Calculated properties

crystal	space group	functional	result
tetragonal Sc₅GeS₄	I4/m	r²SCAN	spin polarization P of the electric current (P < 0 for minority spin) 0.00 %; ħω_p (minimum over directions) 4.48 eV; highest Drude plasma frequency along any direction 5.14 eV; ρ0λ 14.1 10⁻¹⁶ Ω m²; minimum ρλ over the transport axes 12.0 10⁻¹⁶ Ω m²; product of bulk resistivity and mean free path along the least favourable axis 15.4 10⁻¹⁶ Ω m²
tetragonal LaBi₂O₄I	P4/mmm	HSE06	calculated minimum direct band gap 2.54 eV